First-principles data

r²SCAN predicts that Hg3 Tl1 (Pm$\bar{3}$m, no. 221) has an orbital-resolved DOS at E$_{F}$ for Hg 5d (eV⁻¹ per Hg atom) of 0.007, an orbital-resolved DOS at E$_{F}$ for Tl 6s (eV⁻¹ per Tl atom) of 0.012 and an orbital-resolved DOS at E$_{F}$ for Tl 6p (eV⁻¹ per Tl atom) of 0.64.
r²SCAN gives NbRuSi (Pnma) an orbital-resolved DOS at E$_{F}$ for Nb 4d (eV⁻¹ per Nb atom) of 0.99, an orbital-resolved DOS at E$_{F}$ for Ru 4d (eV⁻¹ per Ru atom) of 0.82 and an orbital-resolved DOS at E$_{F}$ for Si 3p (eV⁻¹ per Si atom) of 0.14.
r²SCAN predicts that Ag1 Pd1 Te2 (Pmma, no. 51) has an orbital-resolved DOS at E$_{F}$ for Ag 4d (eV⁻¹ per Ag atom) of 0.095, an orbital-resolved DOS at E$_{F}$ for Pd 4d (eV⁻¹ per Pd atom) of 0.39, an orbital-resolved DOS at E$_{F}$ for Te 5s (eV⁻¹ per Te atom) of 0.025 and an orbital-resolved DOS at E$_{F}$ for Te 5p (eV⁻¹ per Te atom) of 0.63.
r²SCAN predicts that Au1 Pd2 Pt4 (C2/m, no. 12) has an orbital-resolved DOS at E$_{F}$ for Pd 4d (eV⁻¹ per Pd atom) of 1.41, an orbital-resolved DOS at E$_{F}$ for Pt 5d (eV⁻¹ per Pt atom) of 1.74 and an orbital-resolved DOS at E$_{F}$ for Au 5d (eV⁻¹ per Au atom) of 0.46.
r²SCAN predicts that Mn3 Nb2 Ni1 (P6$_{3}$/mmc, no. 194) has an orbital-resolved DOS at E$_{F}$ for Nb 4d (eV⁻¹ per Nb atom) of 1.37, an orbital-resolved DOS at E$_{F}$ for Mn 3d (eV⁻¹ per Mn atom) of 0.60 and an orbital-resolved DOS at E$_{F}$ for Ni 3d (eV⁻¹ per Ni atom) of 0.50.
r²SCAN predicts that Au2 Cu1 Mg1 (P4/mmm, no. 123) has an orbital-resolved DOS at E$_{F}$ for Cu 3d (eV⁻¹ per Cu atom) of 0.085 and an orbital-resolved DOS at E$_{F}$ for Au 5d (eV⁻¹ per Au atom) of 0.058.
r²SCAN gives Y3Mg2Cu3 (P63/mcm) an orbital-resolved DOS at E$_{F}$ for Y 4d (eV⁻¹ per Y atom) of 1.15 and an orbital-resolved DOS at E$_{F}$ for Cu 3d (eV⁻¹ per Cu atom) of 0.062.
r²SCAN gives Y2Mo4Al3C3 (C2/c) an orbital-resolved DOS at E$_{F}$ for Y 4d (eV⁻¹ per Y atom) of 0.52, an orbital-resolved DOS at E$_{F}$ for Mo 4d (eV⁻¹ per Mo atom) of 1.08, an orbital-resolved DOS at E$_{F}$ for Al 3p (eV⁻¹ per Al atom) of 0.22 and an orbital-resolved DOS at E$_{F}$ for C 2p (eV⁻¹ per C atom) of 0.11.
r²SCAN predicts that BaAgInSn2 (I-4m2) has an orbital-resolved DOS at E$_{F}$ for Ba 5d (eV⁻¹ per Ba atom) of 0.15, an orbital-resolved DOS at E$_{F}$ for Ag 4d (eV⁻¹ per Ag atom) of 0.033, an orbital-resolved DOS at E$_{F}$ for In 5s (eV⁻¹ per In atom) of 0.093, an orbital-resolved DOS at E$_{F}$ for In 5p (eV⁻¹ per In atom) of 0.099, an orbital-resolved DOS at E$_{F}$ for Sn 5s (eV⁻¹ per Sn atom) of 0.030 and an orbital-resolved DOS at E$_{F}$ for Sn 5p (eV⁻¹ per Sn atom) of 0.22.
r²SCAN predicts that Ca1 Mg3 Pd1 (Cmmm, no. 65) has an orbital-resolved DOS at E$_{F}$ for Ca 3d (eV⁻¹ per Ca atom) of 0.67 and an orbital-resolved DOS at E$_{F}$ for Pd 4d (eV⁻¹ per Pd atom) of 0.10.
r²SCAN gives Ag3 Al5 Ca2 (P$\bar{4}$m2, no. 115) an orbital-resolved DOS at E$_{F}$ for Ca 3d (eV⁻¹ per Ca atom) of 0.40, an orbital-resolved DOS at E$_{F}$ for Ag 4d (eV⁻¹ per Ag atom) of 0.053 and an orbital-resolved DOS at E$_{F}$ for Al 3p (eV⁻¹ per Al atom) of 0.39.
r²SCAN+rVV10 gives Cr1 K2 Ni1 Se4 (Fddd, no. 70) an orbital-resolved DOS at E$_{F}$ for Ni 3d (eV⁻¹ per Ni atom) of 0.84, an orbital-resolved DOS at E$_{F}$ for Cr 3d (eV⁻¹ per Cr atom) of 0.63 and an orbital-resolved DOS at E$_{F}$ for Se 4p (eV⁻¹ per Se atom) of 0.38.